Computed values

- CuCoYSi$_{2}$ (I$\bar{4}$m2): DFT-r2SCAN net moment 0.3 μB/atom
- KGdP$_{2}$O$_{7}$·2H$_{2}$O (P2$_{1}$/c): r2SCAN shifted to the HSE06 gap refractive index at 589 nm (at 35° from a) 1.55, refractive index at 589 nm (at 32° from c) 1.56, refractive index at 589 nm (along b) 1.56
- Cu$_{3}$Rh$_{2}$La (P6/mmm): DFT-r2SCAN nearest neighbours (Cu–Cu) 2.53 Å, nearest neighbours (Rh–Cu) 2.61 Å, nearest neighbours (La–Rh) 2.92 Å
- Ni$_{3}$Ba (P6$_{3}$/mmc): DFT-r2SCAN shear modulus 32.6 GPa, Young's modulus 86.2 GPa, Poisson ratio 0.32, density 6.78 g/cm³, hydrostatic bulk modulus 77.5 GPa, universal anisotropy index 7.1
- spinel Cr$_{2}$CuTe$_{4}$: r2SCAN+rVV10 magnetisation 0.37 T, spin polarisation at Fermi level 39 %; vs experiment: saturation moment per atom 0.704 μB (normal spinel)
- AuAg$_{2}$Sb (I4/mmm): DFT-r2SCAN energy of formation 0.0 eV/atom
- Ba2SrAg3 (P4/mmm): DFT-r2SCAN quadrupole coupling size (Sr) 27.3 MHz, highest NQR line (Sr) 4.55 MHz
- LiCu2F6 (P42/mnm): DFT-HSE06 calculated least direct gap 1.47 eV
- MoHf$_{3}$B$_{4}$ (Pm): DFT-r2SCAN unscreened plasma energy of free electrons 3.63 eV, least unscreened plasma energy over polarisations 2.61 eV, lowest plasmon 21.46 eV, sunlight absorbed by an opaque piece 49 %, daylight through a 10 nm film 23 %, width of hyperbolic range 0.00 eV
- IrHfSc$_{2}$ (Cmcm): DFT-r2SCAN shear modulus 30.6 GPa, Young's modulus 82.1 GPa, Poisson ratio 0.34, density 9.12 g/cm³, hydrostatic bulk modulus 85.6 GPa, universal anisotropy index 2.0
- Al$_{3}$CuMg (P2$_{1}$/m): DFT-r2SCAN interband ε2 (0.5 eV) 122, interband ε2 (0.75 eV) 140, interband ε2 (1 eV) 98, interband ε2 (1.25 eV) 60, interband ε2 (1.5 eV) 45, interband ε2 (2 eV) 27
- K2PbBr4 (Cmmm): r2SCAN+rVV10 mean electron mass 0.79 m_e